DFT results

| Crystal | Symmetry | Theory | Remark | Result |
|---|---|---|---|---|
| hafnium niobium boride (Hf<sub>3</sub>Nb<sub>3</sub>B<sub>4</sub>) | Amm2, no. 38 | DFT-LDA | doubtful: it includes the strain energy of another functional's geometry | energy of mixing from Nb3B2 and Hf3B2 in the P4/mbm structure -9.975 meV/atom |
| Fe-Co compound Fe<sub>7</sub>Co | P4/mmm, no. 123 | DFT (PBEsol) | - | lattice constant a 3.952 Å; lattice constant c 5.600 Å; density 8.541 g/cm³; mean distance to the nearest neighbour 2.421 Å; mean distance from Co to its 8 nearest neighbours 2.420 Å |
| magnesium zirconium nitride (MgZr<sub>4</sub>N<sub>5</sub>) | I4/m, no. 87 | DFT (PBEsol) | - | density of states within about 0.4 eV of the Fermi level 0.223 states/eV per atom |
| barium ruthenium zinc phosphide (BaRuZnP) | P4/nmm, no. 129 | DFT (r2SCAN) | - | volume 23.9 Å³ per atom |